Computed values

In₆CdZn₂Y₃ (C2/m); r²SCAN; shortest center-to-vertex distance in the Y coordination polyhedron: 3.149 Å; longest center-to-vertex distance in the Y coordination polyhedron: 3.224 Å
GaIn₂Y₆P₃ (C2/m); r²SCAN; shortest center-to-vertex distance in the Y coordination polyhedron: 2.767 Å; longest center-to-vertex distance in the Y coordination polyhedron: 3.200 Å
WYN₃ (Pm); r²SCAN; shortest center-to-vertex distance in the Y coordination polyhedron: 2.271 Å; longest center-to-vertex distance in the Y coordination polyhedron: 2.377 Å
yttrium pentaphosphide (P2₁/m); HSE06; shortest center-to-vertex distance in the Y coordination polyhedron: 2.933 Å; longest center-to-vertex distance in the Y coordination polyhedron: 3.032 Å
Y2Fe2CSi2 (C2/m); r²SCAN; shortest center-to-vertex distance in the Y coordination polyhedron: 2.564 Å; longest center-to-vertex distance in the Y coordination polyhedron: 2.564 Å
InY₅N₆ (P2/m); HSE06; shortest center-to-vertex distance in the Y coordination polyhedron: 2.394 Å; longest center-to-vertex distance in the Y coordination polyhedron: 2.454 Å